Simulation summary

PBEsol on r2SCAN geometries gives one impact of a neutral 25 eV H atom on (100)-oriented Si slab with a 2×1 reconstruction and every dimer atom singly terminated by Cl (incident along the normal, aimed at a point 0.1 Å from the highest Si atom, on a line that passes 0.75 Å from Cl 1.9 Å above the top and 0.10 Å from Si at the top, slab at 0 K, at the moment of the greatest force on the projectile) (remark: not checked against measurements; one trajectory, not a mean) a potential energy V (zero for the slab at rest with the projectile far away) of 14.25 eV.